A defect pair of a H interstitial defect and As substituting for Si in 4H-carborundum (P6<sub>3</sub>mc) (4H polytype, charge +1, spin 1/2, on the quasi-cubic site of Si, about Cs symmetry) was studied in DD-PBE0 on HSE06 geometries (remark: this charge is never the stable one), where its net spin on all the As atoms equals 0.36 electrons, its net spin on all the C atoms equals 0.36 electrons, its net spin on all the H atoms equals 0.11 electrons and its net spin on all the Si atoms equals 0.16 electrons. A defect pair of a N interstitial defect and a substitutional As impurity in elemental silicon (charge +1, spin 1/2, about C1 symmetry) was studied in PBEsol on HSE06 geometries (remark: this charge is never the stable one), where its net spin on all the As atoms equals 0.01 electrons, its net spin on all the N atoms equals 0.01 electrons and its net spin on all the Si atoms equals 0.98 electrons.